Simulation summary

| Formula | Space group | System | Method | Average volume per atom [Å³/atom] |
|---|---|---|---|---|
| HfTiO4 | I-4m2 | +0.5% biaxial strain in the (110) plane | LDA | 12.4 |